Calculated properties

compound & symmetry & system & theory & remark & result \\
\hline
orthorhombic Ca24Mg7O32Pt & Fmmm, no. 69 & - & PBE0 & - & total magnetic moment per atom 0.00 μ_B/atom \\
trigonal C3N3Y2Zr4 & P3m1, no. 156 & - & r²SCAN & - & bulk modulus B0 211 GPa \\
orthorhombic magnesium hafnate & Pna21, no. 33 & - & r²SCAN & - & volume 11.0 Å³ per atom \\
tetragonal iron(II) tantalate & P42/mnm, no. 136 & - & r2SCAN+rVV10 & - & bulk modulus B0 212 GPa \\
trigonal Mg3O14Zn11 & P3, no. 143 & - & r2SCAN+rVV10 & - & bulk modulus B0 148 GPa \\
tetragonal LiRh2Si2 & P4/mbm, no. 127 & - & r²SCAN & - & crystal density 6.68 g/cm³; decomposition energy (negative if stable) 2 meV/atom; cohesion energy 5.14 eV per atom; total density of states (TDOS) at EF 0.21 per eV per atom \\
monoclinic tin tetraborate & P2/c, no. 13 & - & r²SCAN & - & enthalpy of formation -2.34 eV per atom \\
tetragonal CuI4In & I-4, no. 82 & - & HSE & - & total magnetic moment per atom 0.00 μ_B/atom \\
orthorhombic BNbW2 & Cmcm, no. 63 & - & GGA-PBEsol & - & crystal density 14.56 g/cm³; decomposition energy (negative if stable) 13 meV/atom; total density of states (TDOS) at EF 0.31 per eV per atom \\
cubic O3RbW & Pm-3m, no. 221 & - & r2SCAN+rVV10 & - & G 146 GPa; Young's modulus 361 GPa \\
tetragonal Al2As4GeMg & I-42m, no. 121 & H_i center & the study of a defect (r2SCAN+rVV10, against HSE06's band edges) & - & ΔHf of the defect at EF = E_VBM + Eg/2 in its most favorable growth limit 1.81 eV \\
tetragonal Mg16SrTe32Zn15 & P-42m, no. 111 & - & HSEsol & - & crystal density 4.62 g/cm³; decomposition energy (negative if stable) 37 meV/atom \\
Y6Pd16Si7 & Fm-3m & - & r²SCAN & - & G 55 GPa; Young's modulus 147 GPa \\
orthorhombic Pd2RaSn & Pmmn, no. 59 & - & r²SCAN & - & crystal density 8.55 g/cm³; decomposition energy (negative if stable) -52 meV/atom; cohesion energy 3.93 eV per atom; total density of states (TDOS) at EF 0.55 per eV per atom \\
trigonal Au8N3Ti4 & P-3m1, no. 164 & - & r²SCAN & - & bulk modulus B0 177 GPa \\
rhombohedral Ba25O32Ra7 & R-3m, no. 166 & - & r²SCAN & - & G 36 GPa; Young's modulus 93 GPa \\
trigonal Al6Bi2C12Hf5NaZr4 & P-3m1, no. 164 & - & r²SCAN & - & enthalpy of formation -0.70 eV per atom \\
orthorhombic BiO7Y3 & Cmcm, no. 63 & - & r²SCAN & - & volume 13.8 Å³ per atom \\
monoclinic Nb3O9Y & P21, no. 4 & - & r²SCAN & - & enthalpy of formation -3.14 eV per atom \\
tetragonal Bi2Ge12Hf25O104Zr13 & I-4, no. 82 & - & r²SCAN & - & volume 11.0 Å³ per atom \\
triclinic Al9Co10Mn(130) surface & P1, no. 1 & - & RPBE & - & DFT (RPBE) adsorption energy for H* -0.61 eV; DFT (RPBE) adsorption energy for N* -0.56 eV; RPBE adsorption energy difference E_ads(H) − E_ads(N) -0.05 eV \\
monoclinic Ca8Ge15HgO40 & Pm, no. 6 & - & r2SCANh & - & volume 10.9 Å³ per atom \\
tetragonal BiPd4Pt4 & I4/mmm, no. 139 & - & r2SCAN+rVV10 & - & volume 15.8 Å³ per atom \\
Hf4Ta4GeSi8As3SeS3 & Cm & - & r²SCAN & - & total magnetic moment per atom 0.00 μ_B/atom \\
orthorhombic cadmium orthosilicate & Pnma, no. 62 & - & r²SCAN & - & enthalpy of formation -2.07 eV per atom \\
orthorhombic AcCu8In7O16 & Cmcm, no. 63 & - & HSE & - & crystal density 6.47 g/cm³; decomposition energy (negative if stable) 31 meV/atom \\
monoclinic Br2SSi(100) surface & C2/c, no. 15 & - & r²SCAN & - & ionisation energy 6.56 eV \\
tetragonal In2NiY & I4mm, no. 107 & - & GGA-PBEsol & - & crystal density 7.90 g/cm³; total density of states (TDOS) at EF 0.40 per eV per atom \\
monoclinic silicon disulfide & P21/c, no. 14 & - & r2SCAN+rVV10 & - & smallest principal effective mass of holes 1.42 m_0; mh* along the heaviest direction 4.88 m_0; depth of the highest opposite-spin valence state below the valence band maximum 0.00 eV; energy separation between the highest and second-highest valence bands at the VBM k-point 0.11 eV \\
CsK2TlNbO3F3 & I4mm & - & r2SCAN+rVV10 & - & volume 18.4 Å³ per atom \\
orthorhombic AgCu3O4(100) surface & Cmmm, no. 65 & - & r²SCAN & - & surface energy per unit area 0.81 J/m² \\
cubic ErNaO8Pd6 & Pm-3, no. 200 & - & HSE & 4f levels left out & computed smallest direct gap 0.50 eV \\